Calculations on cadmium at the scandium position in ScMnAsO in No. 129 (1/8 substitution) with HSE12s yield a net spin moment of the cell of 35 μB and a largest spin moment on one atom of 4.152 μB.
Calculations on a (110)-oriented ZrPbO$_4$ surface in No. 88 (thickness t = 5.5 Å) with WC yield an ionization potential of 5.8 eV.
With HSE, we obtain for a (11$\bar{2}$0)-oriented HfPdNiAl surface in No. 164 (thickness t = 10.4 Å) a work function of 4.3 eV.
With HSE, we obtain for a (10$\bar{1}$0) surface slab of Fe$_6$Co$_5$Ni (~10 Å slab cut parallel to {211} of the cubic parent structure, with Ru occupying the outermost Fe sites) a largest spin moment on one atom of 3.357 μB.
With r2SCAN+rVV10, we obtain for Ni substituting for Pt in PtAuAgZn in P4mm (1 in 8) a substitution energy of 0.8 eV.
Calculations on a freestanding sheet of Ga3TeSeS with HISS+SOC yield a calculated widest gap near the Fermi level of 2.537 eV and a calculated gap between filled and empty levels of 2.537 eV.
With HISS, we obtain for a (100)-oriented YRh$_2$Ga$_2$ surface in No. 129 (thickness t = 4.2 Å) a calculated band gap of 0.0 eV.
Calculations on a (11$\bar{2}$0)-oriented Ga$_4$NP$_2$As surface in No. 156 (thickness t = 9.3 Å) with LDA (remark: doubtful: the cells may differ in a second way, such as a distortion that only some of them made, so their differences needn't come from the stated change) yield an electron affinity of 4.2 eV.
Calculations on a neutral Ag-on-Pd antisite (site 1 of 4) in FePd9Ag2 in P4/mmm (24-atom cell) with PBEsol+DMFT yield a largest lasting moment of a d shell in the paramagnet of 2.855 μB and a largest instantaneous moment of a d shell of 2.950 μB.
Calculations on In$_3$Al$_2$P$_4$Sb in No. 160 with PET-OMAD-S (machine-learned potential) yield a shear modulus (Hill average) of 30.46 GPa, a Young's modulus (Hill average) of 78.70 GPa, an elastic constant C11 of 108.1 GPa, an elastic constant C12 of 41.94 GPa, an elastic constant C13 of 36.32 GPa and an elastic constant C33 of 121.6 GPa.
Calculations on CdSnO3 in Pnma with r2SCAN+D3(BJ)-ATM yield a formation energy of -1.7 eV/atom.
Calculations on a (11$\bar{2}$0)-oriented KMg$_2$Cd$_2$As$_3$ surface in No. 166 (thickness t = 11.0 Å) with PET-MAD-S 1.6 (machine-learned potential) yield a surface energy of 0.6 J/m2.